| Crystal | Space group | System | Functional | Remark | Average electron effective mass [m0] | measured |
|---|---|---|---|---|---|---|
| beta-acetonitrile (C2H3N) | Cmc2_1 | P = 3 GPa | HSE06+D3 | - | 0.97 | - |
| tetragonal PtS | P4_2/mmc | +1.5% (001) biaxial strain | rSCAN | - | 1.03 | - |
| rhombohedral LiZnSeH | R-3m | - | LDA | doubtful: it relaxed to a cell whose proportions differ from the given one's by over 8% | 0.39 | - |
| orthorhombic ZrS3 | Cmcm | P = 4.5 GPa | r2SCAN+D3(BJ) | doubtful | 0.79 | - |
| monoclinic ordered ZnSe0.2Te0.8 | Cm | - | mBJ | - | 0.17 | - |
| trigonal Na2BeGeAs2 | P3m1 | - | AK13 | doubtful | 0.98 | - |
| Ba2CdSe2F2 | P-4m2 | - | TASK | - | 0.40 | - |
| rhombohedral ordered Sr0.5Ca0.5SO4 | R-3 | under uniaxial strain of -0.8% in the [0001] direction | LAK | - | 0.48 | - |
| monoclinic Na3CrH6 | C2/m | -1.5% (001) biaxial strain | LDA | - | 0.91 | - |
| monoclinic AlBi3Mo4N12 | C2 | - | PBEsol | - | 0.96 | - |
| triclinic C6H12N2PdS4 | P-1 | - | r2SCAN+D3(BJ) | doubtful | 4.93 | - |
| 21R-SiC | R3m | - | r2SCAN | - | 0.49 | SiC (alpha, wurtzite, P63mc): electron mass 0.6 m_e (300 K) |
| triclinic C18H18Br2N2O2 | P-1 | P = 1 GPa | mTASK | - | 2.77 | - |
| Al3B3N5P | Cm | - | r2SCAN+D3(BJ) | - | 0.76 | - |
| monoclinic ordered In0.125Ga0.125Al0.75As | Cm | - | r2SCAN | - | 0.18 | - |
| Ba2SOCl2 | C2 | - | r2SCAN+D3(BJ) | - | 1.01 | - |